DFT results

- vacuum-separated ZrO<sub>2</sub> (-111) slab containing 5 cation layers and constructed from the monoclinic structure (space group P21/c), with 1 adsorbed H<sub>2</sub>O per face in a 44 Å² surface unit cell: r2SCAN+rVV10 (remark: not checked against measurements; sensitive to the arrangement of H; the k-mesh can miss a band edge) electron affinity (EA) based on the bulk conduction band edge, averaged over the top and bottom surfaces 2.34 eV
- coherently strained V on TiN(111) with a full O monolayer where the next N layer would sit: RPBE (remark: the same calculation in r2SCAN+rVV10 missed its lab check on wetting; an idealized termination) ΔE per atom for adding monolayer 1 from unstrained bulk metal (< 0 for wetting) 1.53 eV, first-monolayer wetting energy per unit area relative to the bulk metal (negative = wetting) 3.17 J/m^2, monolayer binding energy per adatom, relative to atoms in vacuum, for the first ML (> 0 if bound) 3.31 eV